compound  space group  system  theory  remark  highest phonon wavenumber at q = 0 (without LO–TO splitting) [cm^-1]
Na2YBiSe4  P2/m, no. 10  -  DFT-PBEsol  without LO-TO splitting  199
Cd5SSe3Te  R3m  at 4 GPa  DFT-HSE06  without LO-TO splitting  300
MoSiGe  P3212  -  rev-vdW-DF2  without LO-TO splitting  342
Ta3Co  P4/mmm, no. 123  -  EAM (force field)  without LO-TO splitting  198
Na2PdO2  R-3m, no. 166  -  DFT-r2SCAN  without LO-TO splitting  385
SnSbTe3  P21/m, no. 11  with the lattice vectors of GeSbTe3  r2SCAN+rVV10  without LO-TO splitting  183
Hf3Ag  P4/mmm, no. 123  -  DFT (LDA)  without LO-TO splitting  162
MnPd5  P-62m, no. 189  strained +2.25% in shear between [1-100] and [11-20]  PET-OMat-S (machine-learned potential)  not the ground state; without LO-TO splitting  207